DFT-LDA gives the tetragonal WPt₂Ni(100) surface (space group I4/mmm, tetragonal) (5.7 Å slab) a work function of 5.3 eV.